Calculated properties

MS1 predicts that a neutral Li interstitial (Li<sub>i</sub>) in Sn<sub>3</sub>Br<sub>2</sub>I<sub>4</sub> [P-3m1, No. 164] (supercell size: 36 atoms) (remark: doubtful) has a net spin moment of the cell of 0.334 μB and a largest spin moment on one atom of 0.058 μB.

HISS gives Ti<sub>2</sub>Si<sub>3</sub>C<sub>5</sub> [Imm2, No. 44] a theoretical widest gap near the Fermi level of 1.883 eV and a theoretical gap between filled and empty levels of 1.883 eV.

DD-r2SCANH predicts that Ag substituting for Sr (Ag<sub>Sr</sub>) in scheelite-type strontium molybdate (1/4 substitution) has a theoretical widest gap near the Fermi level of 3.322 eV, a theoretical gap between filled and empty levels of 2.785 eV, a net spin moment of the cell of 1 μB and a largest spin moment on one atom of 0.564 μB.

GGA-PBEsol predicts that GeSi<sub>2</sub>C<sub>2</sub>Sn [P6<sub>3</sub>mc, No. 186] has a density of states within about 0.4 eV of the Fermi level of 0.163 states/eV per atom.

r²SCAN gives Co substituting for Pt (Co<sub>Pt</sub>) (site 1 of 3) in PtPdSi [Pm, No. 6] (1/12 substitution) a density of states within about 0.4 eV of the Fermi level of 0.266 states/eV per atom.

r²SCAN gives Pb substituting for Co (Pb<sub>Co</sub>) in double perovskite La<sub>2</sub>FeCoO<sub>6</sub> [R-3, No. 148] (1/4 substitution) a lattice constant a of 5.574 Å, a lattice constant c of 13.45 Å, a mean distance from the doped site to its 6 nearest neighbours of 2.152 Å and a change in volume per atom of 5.139 %.

SOGGA gives Bi substituting for Te (Bi<sub>Te</sub>) (next to 1 Hg and 3 Zn) in HgZnSTe [P2, No. 3] (1/6 substitution) (remark: doubtful: it includes the strain energy of another functional's geometry) a substitution energy of 1.48 eV.

HSE12 predicts that Ca<sub>3</sub>Al<sub>2</sub>Si<sub>2</sub> [Immm, No. 71] has a theoretical band gap of 0.00 eV.